{"compound": "CeAg3Sb2", "space_group": "P-3m1", "method": "SevenNet-0 (machine-learned potential)", "remark": "without LO-TO splitting", "ω_max(Γ) [cm⁻¹]": 123}
{"compound": "LiCu3ZrTe4", "space_group": "P-43m", "method": "PBEsol", "remark": "without LO-TO splitting", "ω_max(Γ) [cm⁻¹]": 360}
{"compound": "IrCo4Ag", "space_group": "P3m1", "method": "PBEsol", "remark": "without LO-TO splitting", "ω_max(Γ) [cm⁻¹]": 305}
{"compound": "MgHgZn3Te5", "space_group": "Imm2", "method": "PET-MAD-S 1.6 (machine-learned potential)", "remark": "without LO-TO splitting", "ω_max(Γ) [cm⁻¹]": 293}
{"compound": "Mg3Sc2O6", "space_group": "R3m", "method": "PBEsol", "remark": "without LO-TO splitting", "ω_max(Γ) [cm⁻¹]": 683}
{"compound": "Mn3PdNi4", "space_group": "Pmm2", "method": "PET-OMat-S (machine-learned potential)", "remark": "not the ground state; without LO-TO splitting", "ω_max(Γ) [cm⁻¹]": 254}
{"compound": "Ba5Sr3Ca2Zn2", "space_group": "I4mm", "system": "I4mm order with 53% unlike pairs", "method": "PET-OMat-S (machine-learned potential)", "remark": "without LO-TO splitting", "ω_max(Γ) [cm⁻¹]": 119}
{"compound": "LaYBiO2", "space_group": "P4/mmm", "method": "MACE-MPA-0 (machine-learned potential)", "remark": "without LO-TO splitting", "ω_max(Γ) [cm⁻¹]": 462}
{"compound": "BiGaSO6", "space_group": "P312", "method": "PBEsol", "remark": "without LO-TO splitting", "ω_max(Γ) [cm⁻¹]": 730}
{"compound": "TiSiO4", "space_group": "Cmmm", "method": "LDA", "remark": "without LO-TO splitting", "ω_max(Γ) [cm⁻¹]": 875}
{"compound": "CdHg2S3", "space_group": "Cc", "method": "Stillinger-Weber (force field)", "remark": "without LO-TO splitting", "ω_max(Γ) [cm⁻¹]": 362}
{"compound": "Pb4SnSe2Te3", "space_group": "I4mm", "method": "GFN1-xTB (tight binding)", "remark": "without LO-TO splitting", "ω_max(Γ) [cm⁻¹]": 187}
{"compound": "LaY2Sc3O9", "space_group": "Cm", "method": "MACE-MPA-0 (machine-learned potential)", "remark": "without LO-TO splitting", "ω_max(Γ) [cm⁻¹]": 618}
{"compound": "CGe8Si3", "space_group": "P3m1", "method": "GFN1-xTB (tight binding)", "remark": "without LO-TO splitting", "ω_max(Γ) [cm⁻¹]": 518}
{"compound": "InGaAlAs3", "space_group": "P3m1", "method": "GFN1-xTB (tight binding)", "remark": "without LO-TO splitting", "ω_max(Γ) [cm⁻¹]": 341}
{"compound": "Cd6Au", "space_group": "R-3", "method": "HSE06", "remark": "without LO-TO splitting", "ω_max(Γ) [cm⁻¹]": 134}
{"compound": "LuIrSi3", "space_group": "I4mm", "method": "PET-OMat-S (machine-learned potential)", "remark": "without LO-TO splitting", "ω_max(Γ) [cm⁻¹]": 429}
{"compound": "Hf3NbO8", "space_group": "Cmmm", "method": "SevenNet-0 (machine-learned potential)", "remark": "without LO-TO splitting", "ω_max(Γ) [cm⁻¹]": 617}
{"compound": "Sc6Zn7", "space_group": "R-3m", "method": "MACE-MPA-0 (machine-learned potential)", "remark": "without LO-TO splitting", "ω_max(Γ) [cm⁻¹]": 201}
{"compound": "CdHgSeTe", "space_group": "Pmm2", "method": "Stillinger-Weber (force field)", "remark": "without LO-TO splitting", "ω_max(Γ) [cm⁻¹]": 232}
{"compound": "Ca2ScNbO6", "space_group": "Fm-3m", "method": "SevenNet-l3i5 (machine-learned potential)", "remark": "without LO-TO splitting", "ω_max(Γ) [cm⁻¹]": 859}
{"compound": "NaUF6", "space_group": "R-3", "method": "PBEsol", "remark": "without LO-TO splitting", "ω_max(Γ) [cm⁻¹]": 593}
{"compound": "CdTiN2", "space_group": "P3m1", "method": "PET-OMat-S (machine-learned potential)", "remark": "without LO-TO splitting", "ω_max(Γ) [cm⁻¹]": 637}
{"compound": "TiPtNi2Ge2", "space_group": "P4mm", "method": "PBEsol", "remark": "without LO-TO splitting", "ω_max(Γ) [cm⁻¹]": 294}